First-principles data

wolframite-type magnesium tungsten oxide (P2/c) was studied in PBE0@PBE, where its calculated minimum direct band gap equals 5.921 eV. In experiments on it, the band gap is 4.06 eV (wolframite, direct, optical absorption).

β′-molybdic oxide was studied in DFT-PBEsol (remark: doubtful), where its hole effective mass (harmonic mean over directions) equals 2.581 m₀.

TiTe3Se (Ama2) (on the lattice of HfTe3Se) was studied in DFT-HSE06, where its calculated bandgap equals 0.00 eV.

Within PET-MAD-S 1.6 (machine-learned potential), MgCd2Hg2Se5 (Imm2) is found to have a configurational energy (I-4m2 ordering taken as zero) of 2.876 meV atom⁻¹.

Within DFT-HSE06, In2NaCl3 (Immm) is found to have a calculated minimum direct band gap of 2.412 eV.

beta-CuCNS (P63mc) (+1.12% shear strain between [0001] and [11-20]) was studied in DFT-r2SCAN, where its conduction-band effective mass equals 0.76 m₀.

Within DFT-PBEsol, Ca3GeSe4 (P4/mmm) is found to have a conduction-band effective mass of 0.15 m₀.

Ti6Cd2P (P-62m) was studied in WC (remark: doubtful: it includes the strain energy of another functional's geometry), where its ΔH_f equals -0.32 eV/atom.

Within GW (G0W0@PBEsol), hafnium orthosilicate (Cmmm) is found to have a calculated minimum direct band gap of 3.854 eV.

Within MACE-MPA-0 (machine-learned potential), rutile niobium dioxide (P42/mnm) is found to have an energy relative to the I41/a phase of 23.30 meV atom⁻¹.

MgSrBa2S4 (P2/m) was studied in DFT-r2SCAN, where its speed of sound (shear waves, polycrystal) equals 2.625 km/s and its Debye temperature from elastic constants equals 288.0 K.

PbMnSb2O8 (Cmmm) was studied in r2SCAN+rVV10, where its mean density of states in a window of roughly ±0.4 eV centred on E_F equals 0.146 states/eV per atom, its spin polarization near E_F equals 13.00 % and its max. atomic spin moment m_s equals 3.410 Bohr magnetons.